Within DFT-r2SCAN, Nb10PtAu [No. 2] is found to have a bulk modulus of 192 GPa. A neutral Ru-on-Mo antisite (next to 2 C and 1 N) in Mo2Ru2CN [Pm] (36-atom cell, from the pure elements) was studied in DFT-HSE06 (remark: doubtful: it includes the strain energy of another functional's geometry), where its formation energy equals 0.89 eV. Within DFT-HSE06, Cs4RhO4 [C2/m] is found to have a net magnetic moment of 0.33 μB per atom. NiCo2O4 [Imma] was studied in DFT-PBEsol (remark: doubtful), where its density of states within about 0.4 eV of the Fermi level equals 0.494 states/eV per atom, its spin polarisation near the Fermi level equals -63.64 % and its largest spin moment on one atom equals 2.222 μB. Within PET-OMat-S+D3(BJ) (machine-learned potential), the point defect Al_Zn (site 4 of 5) in ordered ZnS0.625Se0.375 [No. 25] (on 1 of 16 sublattice sites) is found to have a substitution energy of 0.21 eV. Within DFT-HSE06, the (11-20) surface of BaIrGa2 [R-3m] (8.6 Å film) is found to have a calculated band gap of 0.00 eV. The point defect Zn_Ga in Zr2GaSb3 [No. 115] (on 1 of 4 sublattice sites) was studied in rVV10, where its density of states within about 0.4 eV of the Fermi level equals 0.463 states/eV per atom. A (010)-oriented surface of Cd4HgS3Se2 [No. 44] (10.5 Å thick film) was studied in DFT-HSE06, where its ionization potential equals 6.34 eV. Within OFR2, Ag4GaSnSb2 [No. 25] is found to have a density of states within about 0.4 eV of the Fermi level of 0.352 states/eV per atom. Within r2SCAN+rVV10, an atomically thin sheet of Cu2CrS4 [No. 111] (3-layer-thick film) is found to have a calculated band gap of 0.41 eV. Within r2SCAN+D3(BJ), an atomically thin sheet of ScBr3 [No. 148] (1L) is found to have a cleavage energy of 0.19 J/m². Within DFT-r2SCAN, Mg2Hg4SeS5 [No. 1] is found to have a density of 5.937 g/cm³, a mean distance to the nearest neighbour of 2.509 Å, a lattice constant a of 7.178 Å, a lattice constant b of 7.210 Å, a lattice constant c of 7.215 Å and a mean distance from S to its 4 nearest neighbours of 2.533 Å. Sc5FeZn4 [No. 123] was studied in DFT-r2SCAN, where its lowest optical phonon at the zone centre (negative if imaginary) equals 67.54 cm⁻¹. ordered Hf0.75Ti0.25P [No. 156] was studied in DFT-HSE06, where its density of states within about 0.2 eV of the Fermi level equals 0.229 states/eV per atom. RbBr2Cl [Cm] was studied in DFT (LDA), where its calculated smallest direct gap equals 2.240 eV. Within DFT-r2SCAN, a (111)-oriented surface of Ba2Sr6Au [No. 225] (21.1 Å thick film) is found to have a work function of 2.53 eV. The point defect Ti_Nb in cubic perovskite BaNbO3 (25% Ti doping) was studied in DFT-r2SCAN, where its lattice constant a equals 4.076 Å, its mean distance from the doped site to its 6 nearest neighbours equals 2.034 Å and its change in volume per atom equals -1.769 %. A (110)-oriented surface of YScCu [No. 107] (11.7 Å thick film) was studied in r2SCAN+D3(BJ)-ATM, where its work function equals 3.03 eV. A (10-10)-oriented surface of Ti6Pb2O [No. 164] (15.4 Å thick film) was studied in DFT-HSE06, where its calculated band gap equals 0.00 eV. Within DFT-PBEsol, a neutral Ta vacancy (site 1 of 3) in Ta7Nb9 [Pm-3m] (32-atom cell) is found to have a density of states within about 0.4 eV of the Fermi level of 1.203 states/eV per atom. Within HSEsol, a (110)-oriented surface of MgIr4 [No. 87] (12.9 Å thick film) is found to have a calculated band gap of 0.00 eV. Br substituting for Se in pyrite-type MgSe2 [Pa-3] (1 in 16) was studied in rSCAN (remark: doubtful: it includes the strain energy of another functional's geometry), where its substitution energy equals 0.00 eV. Within revTPSS, an atomically thin sheet of InAlS2Se [No. 36] (2-layer-thick film) is found to have an ionization potential of 6.65 eV. A (001)-oriented surface of MgIrGe [No. 129] (12.3 Å thick film) was studied in DFT-PBEsol, where its work function equals 3.48 eV. Within DFT-r2SCAN, a neutral Li vacancy in LiH2SeI [Pmma] (40-atom cell, from the pure elements) is found to have a formation energy of 3.47 eV. Sr2Ta5O9 [No. 123] was studied in DFT (LDA), where its density of states within about 0.4 eV of the Fermi level equals 0.194 states/eV per atom. Within mBEEF, CaBi2O4 [No. 166] is found to have a calculated band gap of 2.70 eV. Within TM, a (10-10)-oriented surface of Cd6S2Se3Te [No. 157] (12.9 Å thick film) is found to have an ionization potential of 5.75 eV. A (001)-oriented surface of Pt2AuAg8 [No. 12] (6.1 Å thick film) was studied in DFT-r2SCAN, where its mean distance to the nearest neighbour equals 2.772 Å, its distance between the film's outermost nuclei equals 5.412 Å and its shortest distance between two atoms equals 2.738 Å. Within r2SCAN+D3(BJ), a neutral Pt vacancy (next to 4 Se and 2 Te) in a sheet of Pt2Se3Te (24-atom cell, from the pure elements) is found to have a formation energy of 2.77 eV. Within DFT-PBEsol, HfGeO4 [No. 125] is found to have a lowest optical phonon at the zone centre (negative if imaginary) of 124.0 cm⁻¹. Within DFT-HSE06, the neutral point defect v_Cl in CsInVCl6 [No. 149] (27-atom cell, chemical potentials of the pure elements) (remark: not the ground state; doubtful: it includes the strain energy of another functional's geometry) is found to have a formation energy of 3.45 eV.